Computed values

compound & space group & case & theory & remark & result \\
\hline
zinc blende SiC & - & Al–B complex (Al_{Si}–B_{Si}), polytype 3C, total charge Q = -1, local symmetry Cs & r²SCAN & - & average distance between the defect B atom and 3 neighboring C atoms 1.716 Å; net spin magnetic moment 1 μB \\
a regular Al-O bond near the interface of amorphous Al2O3 on amorphous Si3N4 & - & 1.1 Å into the amorphous Al2O3 from interface 1, total charge 0, reaction: Al-O + H2 → Al-H + H-O & HSE06 & one path at one site in one model; not checked against measurements & energy change from the isolated neutral site and gaseous H2 to the initial state 0.60 eV; transition-state energy relative to the isolated neutral site and gas-phase H2 2.06 eV; EFS − E(site⁰) − E(H2, gas) 1.56 eV \\
Ti & P6_3/mmc & La substituting for Ti at the unstable stacking fault for 1/3[-12-10] slip on (10-10) & PBEsol on r²SCAN geometries & not checked against measurements & segregation energy at the site closest to the fault plane (negative = bound) -0.481 eV; ΔE_seg (most favorable site near the fault, negative = segregation favored) -0.491 eV \\
monolayer α-In2Se3-type In2SeTe2 whose planes run Se, In, Te, In, Te from the bottom & - & the polar form is the one with its fourfold metal below, in a form with sixfold metals and the middle anion off-centre, on the polar form's lattice & GGA-PBEsol & not checked against measurements; rough, as the gap is nearly or fully closed; the gap closes away from the polar form, so it's sensitive to the k-mesh & energy relative to the polar phase -24.24 meV per 5-atom cell \\
amorphous In-Zn-O with In:Zn = 1:2 & - & Zn atom (bonded to 4 O; 3.99 Å from the defect) at interstitial H (charge -1; as H on metal; nearest metals Zn at 1.6 Å, In at 1.8 Å, Zn at 2.3 Å, Zn at 3.3 Å and In at 3.4 Å) & r²SCAN & such values missed their lab check; a learned potential made the glass; usually not the lowest form at this charge & ⁶⁷Zn quadrupolar coupling constant C_Q 21.8 MHz; quadrupolar asymmetry parameter ηQ 0.79 \\
gas-phase oxidative addition of HI to RhH(PF3)3 to form RhH2I(PF3)3 & - & - & ωB97M-V//ωB97X-D3(BJ) & this method missed its lab check on transition metals' reaction enthalpies & H(products) − H(reactants) at 298 K -110.5 kJ mol⁻¹; Gibbs free energy of the products relative to the reactants at 100 °C and 1 bar -46.9 kJ mol⁻¹; Gibbs free energy of the products relative to the reactants at 200 °C and 1 bar -29.3 kJ mol⁻¹; Gibbs free energy of the products relative to the reactants at 300 °C and 1 bar -11.6 kJ mol⁻¹; Gibbs free energy of the products relative to the reactants at 400 °C and 1 bar 6.1 kJ mol⁻¹ \\
theta-Al2O3 & - & Hf–Mg complex (Hf_{Al}–Mg_{Al}), charge state -1, total spin 1/2, Al sites with CN = 6 (avg. Al–O 1.93 Å) and CN = 6 (avg. 1.93 Å), point group ≈ C1 & PBEsol on HSE06 geometries & - & integrated spin density summed over all Al sites 0.26 electrons; integrated spin density summed over all Hf sites 0.35 electrons; integrated spin density summed over all Mg sites 0.00 electrons; integrated spin density summed over all O sites 0.39 electrons \\
interstitial H near the interface of Si3N4 on Si(111) & - & 0.6 Å into the amorphous Si3N4 from interface 1, bonded to 1 N at charge +1, bonded to 1 Si at charge -1 & HSE06 & one site in one model; shallow levels aren't counted & thermodynamically stable charge state with the Fermi level at the Si valence band maximum 1 e; q(EF = EC), Si -1 e \\
SiBrI3* → SiBrI2* + I* on Si-terminated HfSi(210) (b < c < a) & - & - & RPBE//rev-vdW-DF2 & it probably has a faster way to split; a reactant or product has no intact minimum & transition-state energy relative to the gas-phase reactant -1.52 eV \\
O vacancy near the interface of SiO2 on polar GaN surfaces & - & 2.8 Å into the amorphous SiO2 from interface 2, the N face, (000-1), of GaN against SiO2, total charge 0, reaction: Si-Si + H2 → Si-H + H-Si & r²SCAN+rVV10 & one path at one site in one model; not checked against measurements & forward reaction barrier 1.10 eV; energy of the transition state relative to the final state 2.76 eV; reaction energy (negative = exothermic) -1.66 eV \\
β-Si3N4 & - & interstitial Ta atom (Ta_{i}), net magnetization 2 μB (q = +1), 1 μB (q = 0) & DD-r²SCAN & such values missed their lab check & relaxation energy in charge state +1, from the equilibrium geometry of charge state 0 0.69 eV; electron–phonon coupling strength (Huang–Rhys factor) in charge state +1, from the geometry of charge state 0 9.6; effective harmonic phonon energy of the q = +1 potential energy curve in the +1/0 configuration coordinate diagram 60 meV; relaxation energy in charge state 0, from the equilibrium geometry of charge state +1 0.63 eV; electron–phonon coupling strength (Huang–Rhys factor) in charge state 0, from the geometry of charge state +1 9.2; effective harmonic phonon energy of the q = 0 potential energy curve in the +1/0 configuration coordinate diagram 56 meV \\
bare rutile TiO2(110) & - & ordered monolayer of the carboxylic acid C7HF5O2 (R-COOH → RCOO* + H*, R = pentafluorophenyl, H* on a surface anion), 2.09 molecules per nm², 2 per cell & r²SCAN+rVV10 on rev-vdW-DF2 geometries & this kind of calculation missed its lab check; sensitive to the slab's thickness; such changes were mostly too negative & WF shift vs. uncoated substrate (flat-band vacuum-level step) -0.60 eV \\
reaction AlH(CH3)2* → AlH(CH3)* + CH3* on Al/Ni-terminated NiAl(110) precovered with 2.4 dmap per nm² & - & 1.64 nm² cell, dmap: 1-dimethylamino-2-propoxide & rev-vdW-DF2 & this method missed its lab check on clean surfaces' barriers; the layer has a lower arrangement that the search missed; it binds differently on the clean surface; the clean surface's cell may differ in width & ΔEa,app (covered − clean), with gas-phase reference states 0.49 eV \\
gas-phase abstraction Pt(CH3)2(cod) + O → Pt(cyclo[CH2CH2CHCHCH2CHCHCH])(CH3)2 + OH & - & cod: 1,5-cyclooctadiene & transition-state theory with Eckart tunneling on ωB97M-V//ωB97X-D3(BJ) & not checked against measurements; overstated, as the saddle lies below the reactants & log10(k∞/cm³ molecule⁻¹ s⁻¹) at 100 °C -9.4; log10(k∞/cm³ molecule⁻¹ s⁻¹) at 200 °C -9.6; log10(k∞/cm³ molecule⁻¹ s⁻¹) at 300 °C -9.9; log10(k∞/cm³ molecule⁻¹ s⁻¹) at 400 °C -10.2 \\
C-for-O substitution near the interface of a-SiO2 capping a-InGaZnO4 (model 2) & - & a-InGaZnO4 side of interface 2, d = 3.4 Å & HISS & one site in one model; shallow levels aren't counted; includes a wider rearrangement of the stack; its depth differs with its charge & thermodynamically stable charge state with EF at the valence band maximum of amorphous InGaZnO4 6 e; stable charge state with the Fermi level at the conduction band minimum of a-InGaZnO4 -2 e \\
ZnTe & - & Sb-on-Zn substitution (Sb_{Zn}), +1 charge state, 1 × 10²⁰ defects per cm³, excluding phonon scattering by free carriers & HSE06 (partly with r²SCAN force constants) + T-matrix and Boltzmann transport & the same calculation in r2SCAN missed its lab check on dopants that give free carriers; the defect's scattering is probably a little low; from a small supercell, whose images affect the defect strongly & phonon heat conductivity at a temperature of 200 K 9.47 W/m·K; phonon heat conductivity at a temperature of 400 K 5.55 W/m·K; phonon heat conductivity at a temperature of 600 K 3.86 W/m·K \\
substitutional Mg at the Ni site 3.3 Å below the Ni/Si-terminated NiSi(010) surface & - & axes chosen so that b < a < c & rev-vdW-DF2 & this method missed its lab check on pure metals & substitution energy of Mg for Ni relative to solid Mg and ferromagnetic bulk Ni 2.37 eV; segregation energy relative to the equivalent site 5.0 Å below the surface (negative if this site is favored) -0.11 eV \\
amorphous Ga-Zn-O with Ga:Zn = 1:1 & - & O atom (bonded to 3 Ga; 3.18 Å from the defect) at an O vacancy (charge 0; the missing O was bonded to 2 Ga and 1 Zn; nearest metals Ga at 1.5 Å, Ga at 1.7 Å, Zn at 2.5 Å, Ga at 3.5 Å and Ga at 3.8 Å) & LAK on r²SCAN geometries & such values missed their lab check; a learned potential made the glass; the sign means little, as η is near 1 & C_Q (e²qQ/h) of ¹⁷O 3.23 MHz \\
pristine Ag(111) & - & ordered monolayer of the sulfonic acid C18H38O3S (R-SO3H → RSO3* + ½ H2, R = octadecyl) & optB88-vdW on rev-vdW-DF2 geometries & not checked against measurements; a small difference, which magnifies errors & ΔE per added molecule (3.47 → 3.97 molecules/nm², ΔE < 0 favorable) -2.7 eV; ΔE per added molecule (3.97 → 4.63 molecules/nm², ΔE < 0 favorable) -3.6 eV \\
hydroxylated rutile SnO2(110), with 4.7 terminal OH and 4.7 bridging OH per nm² & - & reaction O-InCl2* + H2O → O-InCl(OH)* + HCl (co-reactant's ligand exchange; following O-H* + InCl3 → O-InCl2* + HCl; the grafted In is bonded to one O and one OH of the surface), 1.29 nm² cell & rev-vdW-DF2//r²SCAN+rVV10 & not checked against measurements; sensitive to the slab's thickness & energy of adsorption before reaction, with negative values for bound states -0.84 eV; reaction energy at the most stable site found, from separated reactants to separated products 0.46 eV; energy change from separated reactants to products still adsorbed on the surface 0.19 eV \\
Si & - & Zn–Cr complex (Zn_{Si}–Cr_{i}), charge +1, spin 3/2, about C3v symmetry, nucleus: Si with 4 Si at 2.35 to 2.36 Å, 4.7 Å from the atom with the most spin, mean of 3 alike & HSE06 & may be spin-contaminated; the isotropic part lacks core polarization & ²⁹Si isotropic hf coupling (Axx + Ayy + Azz)/3 -2.84 MHz; axial spin-dipolar term b of the ²⁹Si A-tensor (A∥ = a_iso + 2b) -0.12 MHz \\
one-layer CuInP2Se6 sheet adopting the CuInP2S6 structure & - & at +2% biaxial strain, uniform polarization reversal at fixed lattice, at the transition state & r²SCAN+rVV10 & not checked against measurements & shortest In–Se interatomic distance for In with 6 neighbours 2.77 Å; largest In–Se interatomic distance for In with 6 neighbours 2.85 Å; shortest Cu–Se interatomic distance for Cu with 6 neighbours 2.46 Å; largest Cu–Se interatomic distance for Cu with 6 neighbours 3.24 Å \\
inward diffusion of P at the Rh(111) surface & - & 1.8 P atoms/nm², from its most stable site on the surface to that 2.15 to 4.3 Å deep & RPBE on rescaled rev-vdW-DF2 geometries & not checked against measurements; the saddle leads to a state with a displaced host atom & overall activation barrier Ea (not ZPE-corrected) 3.31 eV \\
amorphous phase of In-Ga-Zn-O with 1:3:6 cation stoichiometry & - & O atom (bonded to 2 In and 2 Zn; 2.53 Å from the defect) at an O vacancy (charge +2; the missing O was bonded to 1 In, 1 Ga and 2 Zn; nearest metals Ga at 2.2 Å, Zn at 2.2 Å, Zn at 2.3 Å, In at 2.5 Å and Zn at 2.9 Å) & LAK on r²SCAN geometries & such values missed their lab check; a learned potential made the glass & C_Q (e²qQ/h) of ¹⁷O 5.07 MHz \\